{"compound": "amorphous InGaZnO4 with a low mass density of 4.75 g cm⁻³", "system": "Ga atom (bonded to 4 O; 3.79 Å from the defect) at interstitial H (charge +1; as a hydroxyl; nearest metals Ga at 2.4 Å, Ga at 2.6 Å, Zn at 2.7 Å, Zn at 2.9 Å and In at 3.2 Å)", "method": "HSE06 on r²SCAN geometries", "remark": "such values missed their lab check; a learned potential made the glass; the sign means little, as η is near 1", "NQCC C_Q for Ga-71 [MHz]": 18.4}